{"formula": "Co-B-Cr metallic glass (23 at.% B and 22 at.% Cr, balance Co)", "xc": "r2SCAN meta-GGA", "remark": "a learned potential made the glass", "mass density (ρ) [g/cm3]": 7.699, "average atomic coordination": 12.12, "avg. bond length [Å]": 2.426, "per-atom formation energy [eV per atom]": 0.089}
{"formula": "amorphous Ti-doped SiO₂ (9 cation % Ti)", "xc": "r2SCAN+rVV10", "remark": "a learned potential made the glass", "mass density (ρ) [g/cm3]": 2.342, "modulus of elasticity in tension [GPa]": 63.129, "mean cation coordination number": 4.025, "avg. bond length [Å]": 1.640, "per-atom formation energy [eV per atom]": -2.985}